{"formula": "vacancy-ordered double perovskite Cs₂TeI₆", "case": "(111) surface, t_film = 20.1 Å", "xc": "PBEsol", "γ_surf [J m⁻²]": 0.06}
{"formula": "anatase HfO2", "sg": "I41/amd", "case": "(100) surface, 6.0 Å film", "xc": "PBEsol", "γ_surf [J m⁻²]": 1.17}
{"formula": "Zr₂CS MAX phase", "sg": "No. 194", "case": "(11-20) surface, t_film = 3.4 Å", "xc": "r²SCAN+rVV10", "remark": "doubtful: it includes the strain energy of another functional's geometry", "γ_surf [J m⁻²]": 2.06}
{"formula": "niobium carbide (Nb₂C)", "sg": "No. 164", "case": "(10-10) surface, t_film = 5.4 Å", "xc": "PBE", "γ_surf [J m⁻²]": 3.01}
{"formula": "B19′ NiTi", "case": "(010) surface, t_film = 7.9 Å", "xc": "CHGNet 0.3.0 (machine-learned potential)", "γ_surf [J m⁻²]": 1.28}
{"formula": "TiGeSi", "sg": "Imm2", "case": "(010) surface, 8.7 Å film", "xc": "r²SCAN", "remark": "doubtful: it includes the strain energy of another functional's geometry", "γ_surf [J m⁻²]": 1.60}
{"formula": "SrAuSi3", "sg": "I4mm", "case": "(100) surface, 4.4 Å film", "xc": "r²SCAN+D3(BJ)", "remark": "doubtful: it includes the strain energy of another functional's geometry", "γ_surf [J m⁻²]": 0.98}
{"formula": "rhombohedral Bi", "sg": "No. 166", "case": "(11-20) surface, t_film = 9.2 Å", "experiment": "Bi (phase not stated): mean surface energy = 0.5 J/m² (513 K)", "xc": "PBEsol", "remark": "doubtful: it includes the strain energy of another functional's geometry", "γ_surf [J m⁻²]": 0.42}